First-principles data

clean Rh(111), surface Rh atom (bonded to H and 9 Rh, and to Si of the adsorbate; 0.1 Å above the adsorbate-free surface's top heavy atom) beside intact adsorbed SiH(NMe2)3, coverage = 1.01/nm2; r²SCAN ΔSCF on r²SCAN+rVV10 geometries (remark: its lab check passed, but had no case like this; partly dissociated, with a bond stretched by over 18%; at best metastable, as a reacted form is lower); BE(Rh 3d5/2) relative to the Fermi edge with single-line experimental calibration 307.20 eV; ΔBE(Rh 3d5/2) vs. the substrate peak -0.02 eV; Rh 3d5/2 initial-state shift vs. the substrate line -0.23 eV; core-hole screening contribution to the Rh 3d5/2 BE shift relative to the substrate signal 0.21 eV